Simulation summary

Compound  Space group  Case  Functional  Result
SnAl4Sb2Se  I-42m  -  r2SCAN  cell volume per atom 28.2 A^3/atom
YPtSb  F-43m  temperature: 300  r2SCAN  max. principal κ_L (300 K, BTE, r2SCAN) 4.18 W m⁻¹ K⁻¹; κ_L (avg., isotopically pure, 300 K, r2SCAN-BTE) 4.20 W m⁻¹ K⁻¹; r2SCAN BTE 4ph share of heat-carrying phonon scattering at T = 300 K 6.7 %; phonon mean free path at 50% cumulative lattice thermal conductivity at 300 K (BTE, r2SCAN) 33.1 nm; lattice thermal conductivity along the a axis at 300 K from the Boltzmann transport equation with r2SCAN 4.18 W m⁻¹ K⁻¹; lattice thermal cond. κ_latt ∥ b (T = 300 K, r2SCAN, Boltzmann eq.) 4.18 W m⁻¹ K⁻¹